Computed values

Calculations on an O atom (bonded to 2 In and 2 Zn; 2.55 Å from the defect) at an O vacancy (charge 0; the missing O was bonded to 4 In; nearest metals In at 1.4 Å, In at 2.0 Å, In at 2.4 Å, In at 2.8 Å and Zn at 3.7 Å) in indium zinc oxide (amorphous, 2 In per 1 Zn) with HSE06 on r2SCAN geometries (remark: such values missed their lab check; a learned potential made the glass) yield a ¹⁷O NMR quadrupolar coupling parameter C_Q of 2.94 MHz.